First-principles data

harmonic transition-state theory on rev-vdW-DF2 gives the reaction cyclo[C(CH3)(CHC(CH3)(O))OSi]* → SiC(CH3)(CHC(CH3)(O))(O)* on Rh(100) (remark: this method missed its lab check on barriers; further bonds break past the saddle) a log10 of the forward rate constant in s⁻¹ (200 °C) of -9.8, a log10 of the forward rate constant in s⁻¹ (300 °C) of -5.9, a log10 of the forward rate constant in s⁻¹ (400 °C) of -3.2 and a log10 of the backward rate constant in s⁻¹ (300 °C) of 8.8.
r²SCAN+rVV10 gives the band of the bend of SiH bonded to Ge and two Si (mixed with the bend of SiH bonded to three Si; 3 modes per cell) beside the reacting site before the step SiH2Cl2(g) → SiHCl2* + H* (at two bonded surface atoms (bare Ge and bare Ge)) on otherwise hydrogen-covered silicon (110) face (cell area 1.3 nm²) a harmonic wavenumber of the band's lowest mode of 605 cm-1 and a harmonic wavenumber of the band's highest mode of 652 cm-1.
HSE06 on r²SCAN geometries gives an O atom (bonded to 2 In and 1 Ga at 1.81 to 2.12 Å) in amorphous In-Ga-Zn oxide (In:Ga:Zn = 2:3:1) (defect-free, quenched sample 4) (remark: such values missed their lab check; a learned potential made the glass) a quadrupole coupling C_Q of ¹⁷O of 4.71 MHz.
DD-r²SCAN predicts that N on O's site next to a vacancy of Zn in wurtzite ZnO (P63mc) (net spin 2 μB at charge +1 and 1 μB at charge 0, in a metastable form at charge +1) (remark: one charge is never the lowest (negative U)) has a transition level above valence band (+1/0) of 2.38 eV and a transition level below conduction band (+1/0) of 0.97 eV.
ωB97X-D3(BJ) predicts that the product complex of the gas-phase ligand exchange Ti(CH3)2Cp2 + AlCl3 → Ti(CH3)Cp2Cl + Al(CH3)Cl2 (spin singlet) has a Ti-C distance (bond that the reaction breaks) of 5.66 Å, a Ti-C Mayer bond order (bond that the reaction breaks) of 0.00, a Al-Cl distance (bond that the reaction breaks) of 2.32 Å, a Al-Cl Mayer bond order (bond that the reaction breaks) of 0.57, a Ti-Cl distance (bond that the reaction forms) of 2.46 Å and a Ti-Cl Mayer bond order (bond that the reaction forms) of 0.64.
transition-state theory with Eckart tunneling on ωB97M-V//ωB97X-D3(BJ) predicts that the gas-phase protolysis SiH(N(CH3)2)(OH)2 + H2O → Si(N(CH3)2)(OH)3 + H2 (remark: this method missed its lab check on rates) has a log10 of the reaction probability per collision (100 °C, high-pressure limit) of -22.2, a log10 of the reaction probability per collision (200 °C, high-pressure limit) of -18.7, a log10 of the reaction probability per collision (300 °C, high-pressure limit) of -16.4 and a log10 of the reaction probability per collision (400 °C, high-pressure limit) of -14.7.
r²SCAN on HSE06 geometries predicts that Cl_O-Hf_Zr in m-zirconia (charge 0, spin 1/2, on the O site with 3 Zr at a mean 2.09 Å, about C1 symmetry, nucleus: Zr with 7 O at 2.03 to 2.32 Å, 4.02 Å from the atom with the most spin) has a net spin on the atom (in its Voronoi cell) of 0.030 electrons.
HSE06 gives C_O-La_Hf in ferroelectric orthorhombic hafnium oxide (charge 0, spin 1/2, on the O site with 4 Hf at a mean 2.18 Å, about C1 symmetry, nucleus: Hf with 7 O at 1.99 to 2.61 Å and 1 C at 2.14 Å, 2.14 Å from the atom with the most spin) (remark: the electron may be partly the host's own; the isotropic part lacks core polarization) a principal ¹⁷⁷Hf hyperfine value (smallest in size) of -15.4 MHz, a principal ¹⁷⁷Hf hyperfine value (middle in size) of -17.8 MHz and a principal ¹⁷⁷Hf hyperfine value (largest in size) of -19.0 MHz.
HSE06 predicts that Be_Al-Zr_Al in w-aluminum nitride (spin-1/2 center with charge +1 and roughly C1 symmetry) has a net spin on all the Al atoms of 0.01 electrons, a net spin on all the Be atoms of 0.01 electrons, a net spin on all the N atoms of 0.99 electrons and a net spin on all the Zr atoms of 0.00 electrons.
HISS gives a vacancy of O next to interstitial H in α-quartz SiO2 (P3221) (net spin 1 μB at charge 0 and 0 μB at charge -1, in a metastable form at charge 0) (remark: one charge is never the lowest (negative U); one vibration describes it poorly; such barriers missed their lab check, and real ones can be far lower) a classical capture barrier from the configuration-coordinate curves (electron capture at charge 0) of 0.03 eV and a Marcus capture barrier (electron capture at charge 0) of 0.02 eV.
HSE06 on r²SCAN geometries gives an O atom (bonded to 4 In; 3.09 Å from the defect) (the lower in coupling of 2 such) at an O vacancy holding two H (charge +2; as one H on metal and a hydroxyl; the missing O was bonded to 2 In and 1 Ga; nearest metals Ga at 1.8 Å, In at 2.0 Å, In at 2.3 Å, In at 3.2 Å and In at 3.5 Å) in amorphous InGaZnO_x (In/Ga/Zn molar ratio 10/1/1) (remark: such values missed their lab check; a learned potential made the glass) a quadrupole coupling C_Q of ¹⁷O of -1.84 MHz.
r²SCAN molecular dynamics predicts that the recoil ejection of Mo from the surface of initially clean Mo(100) with 2.5 S atoms added per nm² (one trajectory following a 7.046 eV push of Mo directly away from the surface along its normal, 9 Mo-Mo and 1 Mo-S bonds holding it, 0.98 Å beneath the uppermost atom, 0.79 nm² cell at 0 K) has a kinetic energy of the Mo along the normal (at 162.98 fs) of 0.72 eV, a kinetic energy of the Mo along the normal (at 209.69 fs) of 0.51 eV and a kinetic energy of the Mo along the normal (at 260.65 fs) of 0.40 eV.
rev-vdW-DF2 predicts that Ir(MeCp)(cod) adsorbed on Ir(211) precovered with 1.1 (MeCp) per nm² (1.82 nm² cell, cod: 1,5-cyclooctadiene) (remark: an adsorbate's ring lies on the surface, and has nearly left its metal) has a net Bader charge on the adsorbate of -0.11 e, a work function change on adsorption of -0.58 eV and a highest harmonic wavenumber of the adsorbate of 3097 cm-1.
RPBE on r²SCAN+rVV10 geometries predicts that a shorted capacitor of wurtzite Al0.67Sc0.33N (0001) between Mo(110) electrodes (8 cation planes thick, ordered alloy with zigzag chains of the rarer cation, bcc Mo strained to fit the film, single domain, with 1/3 O added for each outermost cation at its top interface, polarized away from the top interface) (remark: the same calculation in HSE06 missed its lab check; an interface reacted) has an electron barrier (interface that the polarization points away from) of 1.24 eV, an electron barrier (interface that the polarization points toward) of 1.25 eV, a hole barrier (interface that the polarization points away from) of 1.73 eV and a hole barrier (interface that the polarization points toward) of 1.72 eV.
vdW-DF2 gives WCl5 on bare θ-TaN(0001) with an Ta outermost layer (associative (non-dissociative) adsorption at 1.12 nm⁻²) (remark: the same calculation in r2SCAN+rVV10 missed its lab check; partly dissociated, with a bond stretched by over 18%; the surface is metastable, as it has a lower form; at best metastable, as a reacted form is lower in r2SCAN+rVV10) an adsorption energy (negative if bound) of -4.78 eV.
transition-state theory on r²SCAN+rVV10 gives the reaction Si-OH + HBr → Si-Br + H2O of one molecule with one Si-OH bond in SiO2 glass with six Si atoms per OH group (represented by Si36O75H6) (single typical site, bond length 1.61 Å, target Si coordination: 4 O, leaving O coordination: 1 H and 1 Si, angle to the bond at O: 121°) (remark: not checked against measurements; the glass is a bond-switching model; the highest of 2 saddles; a higher saddle may lie on the way; no tunnelling or back reaction) a log10 of the prefactor in s⁻¹ (including the zero-point term, 25 °C) of 10.3, a log10 of the rate constant in s⁻¹ (once the molecule is beside the bond, 400 °C) of 0.7, a log10 of the prefactor in s⁻¹ (including the zero-point term, 400 °C) of 11.2, a log10 of the rate constant in s⁻¹ (once the molecule is beside the bond, 900 °C) of 5.4 and a log10 of the prefactor in s⁻¹ (including the zero-point term, 900 °C) of 11.5.